{"compound": "W(CO)6 on the clean Ti-terminated TiN(111) surface", "system": "molecularly adsorbed at 1.08 per nm²", "method": "vdW-DF2", "shortest bond from adsorbate W to surface Ti [Å]": 2.75}